Simulation summary

HSE06 (partly with r2SCAN force constants) + T-matrix gives the Ta(C) defect in 4H-carborundum [P6_3mc, no. 186] (4H polytype, quasi-cubic (k) C site, charge +2, 1 unpaired electron, Ta relaxed off the site) (remark: not checked against measurements; the defect's scattering is probably a little low; a charged defect's resonance can depend on the cell's size; leaves out scattering by the defect's spin or reorientation; from a small supercell, whose images affect the defect strongly) a lowest resonant phonon-scattering frequency (sharp or broad, from the scattering phase shifts) of 3.1 THz.
r2SCAN + T-matrix predicts that the Mo(i) defect in zinc blende boron monophosphide (neutral) (remark: not checked against measurements; rough, as an atom is too loosely held to be harmonic) has a lowest resonant phonon-scattering frequency (sharp or broad, from the scattering phase shifts) of 2.3 THz.
PBEsol (partly with r2SCAN force constants) + T-matrix predicts that the Mn(In) defect in IGZO [R3m, no. 160] (ordered model, charge +1, 3 unpaired electrons) (remark: not checked against measurements; the defect's scattering is probably a little low; a charged defect's resonance can depend on the cell's size; leaves out scattering by the defect's spin or reorientation; the change in the bonds probably reaches beyond the atoms calculated; the real, disordered material conducts heat much less well) has a lowest resonant phonon-scattering frequency (sharp or broad, from the scattering phase shifts) of 2.4 THz.
HSE06 (partly with r2SCAN force constants) + T-matrix gives the Gd(C) defect in carbon [Fd-3m, no. 227] (charge -1) (remark: not checked against measurements; from a small supercell, whose images affect the defect strongly) a lowest resonant phonon-scattering frequency (sharp or broad, from the scattering phase shifts) of 3.2 THz.
r2SCAN + T-matrix gives the F(i) defect in boron nitride [F-43m, no. 216] (charge +1) (remark: not checked against measurements; the defect's scattering is probably a little low; a charged defect's resonance can depend on the cell's size) a lowest resonant phonon-scattering frequency (sharp or broad, from the scattering phase shifts) of 4.3 THz.
PBEsol (partly with r2SCAN force constants) + T-matrix predicts that As on Al's site in α-Al2O3 [R-3c] (neutral) (remark: not checked against measurements) has a lowest resonant phonon-scattering frequency (sharp or broad, from the scattering phase shifts) of 4.9 THz.